DFT results

Within PBE+D3(BJ), Nb2SnWS4Se4 in Pmm2 is found to have a formation energy of -0.66 eV/atom.

Within LDA, GeSi₅ in #12 is found to have a theoretical widest band gap in the vicinity of the Fermi level of 0.241 eV and a theoretical highest occupied to lowest unoccupied eigenvalue gap of 0.241 eV.

Within PBE, B1 AlN is found to have a formation energy of -1.24 eV/atom. As measured, AlN (wurtzite, P63mc) has a formation enthalpy of -318.4 kJ/mol (300 K).

The (001) surface of CoFe in Imma (7.9 Å film) was studied in PET-OMat-S (machine-learned potential), where its specific surface energy equals 2.27 J m-2.

GeSiO₄ in #4 was studied in BLYP, where its direction-averaged hole mass mh (harmonic mean) equals 2.916 mₑ.

The (001) surface of FePdSi2 in P21 (4.7 Å film) was studied in r2SCAN (remark: doubtful), where its electron affinity χ equals 4.58 eV.

A sulfur substitutional on nitrogen in MoN (molybdenum nitride) in #194 (1-in-16 replacement) was studied in PBEsol, where its substitution energy equals 1.97 eV.

A neutral sulfur-on-selenium antisite in Pb₂SSe in #156 (36-atom simulation cell, with respect to the elemental phases) was studied in PET-OMAD-S (machine-learned potential), where its E_f equals -0.11 eV.

Within HSEsol, SnSb2Te4 in R-3m (remark: doubtful: the step to a band edge, which was taken from another method's bands, may not hold here) is found to have a theoretical lowest direct band-gap energy E_dir of 0.216 eV.

A nanosheet of CrCoS₂Br₂ was studied in PET-OMat-S (machine-learned potential), where its enthalpy of mixing from the two-dimensional end members CrSBr and CoSBr of the same structure type equals 32.84 meV atom⁻¹.

Within MACE-MPA-0 (machine-learned potential), a neutral germanium-on-silicon antisite in GeSi₂O₆ in #5 (36-atom simulation cell, with respect to the elemental phases) is found to have an E_f of 3.59 eV.

A neutral gallium-on-phosphorus antisite in GaP (gallium phosphide) in #166 (gallium-rich, 28 atoms/cell) was studied in PBE, where its E_f equals 1.14 eV.

Within LDA, the Mn-Ni-Al compound MnNiAl₂ in #123 is found to have a cell parameter a of 2.768 Å, a lattice parameter c of 6.142 Å, a ρ_calc of 5.913 g/cm³, an average nearest-neighbor distance of 2.470 Å and a smallest interatomic separation of 2.451 Å.

A sheet of LiC12 in P6/mmm (1 layer) was studied in LDA, where its cleavage energy equals 0.21 J m-2.

Al2Ga2Sb3Bi in Pmm2 was studied in PET-MAD-S 1.6 (machine-learned potential), where its incompressibility equals 48 GPa.

Within PBEsol, the (001) face of cubic ScN (thickness t = 11.2 Å) is found to have a specific surface energy of 1.35 J m-2.